{"compound": "NaLiSe2", "space_group": "P3m1", "system": "P3m1 order with 50% unlike pairs", "method": "GGA-PBEsol", "lattice constant a [Å]": 4.418, "c lattice constant [Å]": 10.38, "crystallographic density Dx [g cm⁻³]": 3.556, "mean NN distance [Å]": 2.651}
{"compound": "orthorhombic In8SeSTe6", "space_group": "#35", "method": "PBEsol0", "calculated lowest direct bandgap [eV]": 1.079}
{"compound": "Sc2In2SeTe5", "system": "sheet", "method": "HSE", "remark": "doubtful: the step to a band edge, which was taken from another method's bands, may not hold here", "calculated band-gap energy [eV]": 0.85}
{"compound": "monoclinic Li5SbO5", "space_group": "#12", "method": "HSE06@PBE", "calculated lowest direct bandgap [eV]": 5.118}
{"compound": "MnP-type NiSi", "space_group": "Pnma", "method": "RPBE", "N(E) within ~0.2 eV of EF [states/eV per atom]": 0.259}
{"compound": "CdZn2", "space_group": "P6/mmm", "method": "r²SCAN", "remark": "without LO-TO splitting", "highest phonon wavenumber at q = 0 (without LO–TO splitting) [cm^-1]": 187}
{"compound": "tetragonal Li2Sr3V4O13", "space_group": "#139", "method": "r²SCAN", "highest spin moment of any atom [μ_B]": 0.760}
{"compound": "monoclinic VSnS4", "space_group": "#10", "system": "-3% equibiaxial strain in (100)", "method": "LDA", "N(E) within ~0.2 eV of EF [states/eV per atom]": 0.476, "DOS spin polarization near EF [%]": 42.72, "highest spin moment of any atom [μ_B]": 0.742}
{"compound": "monoclinic TiWNb3Ru5", "space_group": "#6", "method": "GGA-PBE", "ΔEf [eV atom⁻¹]": -0.27}
{"compound": "molybdenum disulfide (MoS2)", "system": "2D sheet, -1% uniaxial strain along the shortest lattice vector", "method": "HSE", "calculated lowest direct bandgap [eV]": 2.201}
{"compound": "hexagonal InAl2N3", "space_group": "#186", "system": "[1-100], [0001] shear strain component = +1.12%", "method": "GGA-PBEsol", "energy relative to the unstrained structure [meV/atom]": 0.337, "stress in shear [GPa]": 0.796}
{"compound": "monoclinic Sn4Se5S3", "space_group": "#8", "method": "GGA-PBE", "mean atomic volume [Å3/atom]": 26.8}
{"compound": "SnSiO4", "space_group": "C2", "system": "at 3 GPa", "method": "GGA-PBE", "calculated band-gap energy [eV]": 2.83}
{"compound": "TiAl", "space_group": "P4/nmm", "system": "-1.5% uniaxial strain along [100]", "method": "LDA", "N(E) within ~0.2 eV of EF [states/eV per atom]": 0.946, "avg. Fermi velocity vF [10⁵ m/s]": 2.515}
{"compound": "monoclinic Ba2ZrRuO6", "space_group": "#12", "method": "MACE-MPA-0 (machine-learned potential)", "lowest ω_opt(Γ) (< 0 if imaginary) [cm^-1]": 66.55}
{"compound": "P2TaOsO8", "space_group": "I-4", "method": "SevenNet-0 (machine-learned potential)", "ΔEf [eV atom⁻¹]": -1.64}
{"compound": "trigonal Ag3FBr2", "space_group": "#164", "method": "GGA-PBE", "mean atomic volume [Å3/atom]": 21.1}
{"compound": "GaBNAs", "space_group": "P3m1", "method": "PBE+D4", "remark": "without LO-TO splitting", "highest phonon wavenumber at q = 0 (without LO–TO splitting) [cm^-1]": 870}
{"compound": "CoPd2NiGe4", "space_group": "Pm", "system": "+1.5% uniaxial strain along [001]", "method": "LAK", "N(E) within ~0.2 eV of EF [states/eV per atom]": 0.277}
{"compound": "AsPN2Cl4", "space_group": "Cm", "system": "+3% uniaxial strain along [010]", "method": "PBE+D3(BJ)", "mean atomic volume [Å3/atom]": 24.5}
{"compound": "orthorhombic Ba2LaNbO6", "space_group": "#38", "method": "GGA-PBE", "crystallographic density Dx [g cm⁻³]": 5.428, "mean NN distance [Å]": 2.159, "lattice constant a [Å]": 8.352, "b-axis lattice constant [Å]": 6.533, "c lattice constant [Å]": 6.755, "average of the 6 shortest interatomic distances from the La site [Å]": 2.397}
{"compound": "rhombohedral ZrRuN2", "space_group": "#166", "system": "[11-20] axis strained uniaxially by -3%", "method": "GGA-PBEsol", "calculated band-gap energy [eV]": 0.18}
{"compound": "orthorhombic NbWMo5", "space_group": "#42", "method": "MS2", "N(E) within ~0.2 eV of EF [states/eV per atom]": 0.502}
{"compound": "rhombohedral PtPdNi2", "space_group": "#160", "method": "GGA-PBEsol", "mean atomic volume [Å3/atom]": 12.9}
{"compound": "nickeline (NiAs)", "space_group": "P63/mmc", "method": "GGA-PBEsol", "N(E) within ~0.2 eV of EF [states/eV per atom]": 0.563, "avg. Fermi velocity vF [10⁵ m/s]": 5.435}
{"compound": "hexagonal lithium phosphide", "method": "B3PW91", "calculated band-gap energy [eV]": 1.90}
{"compound": "rhombohedral Pb2SnHfO6", "space_group": "#160", "system": "[11-20] axis strained uniaxially by -3%", "method": "GGA-PBEsol", "electron effective mass [mₑ]": 0.35}
{"compound": "rhombohedral SnGe4S3Te2", "space_group": "#160", "method": "rev-vdW-DF2", "ΔEf [eV atom⁻¹]": -0.27}
{"compound": "orthorhombic PZT 50/50 (Pb2ZrTiO6)", "space_group": "#25", "system": "+1% equibiaxial strain in (010)", "method": "LDA", "calculated band-gap energy [eV]": 2.19}
{"compound": "NbSn2", "space_group": "Fddd", "system": "+2.4% uniaxial strain along [001]", "method": "vdW-DF2", "N(E) within ~0.4 eV of EF [states/eV per atom]": 0.543}
{"compound": "Nb4Te3", "space_group": "R-3m", "method": "optB88-vdW", "ΔEf [eV atom⁻¹]": 0.13}
{"compound": "orthorhombic zirconium titanate (ZrTiO4)", "space_group": "#51", "system": "-3% equibiaxial strain in (001)", "method": "PET-MAD-S 1.6 (machine-learned potential)", "mean atomic volume [Å3/atom]": 12.6}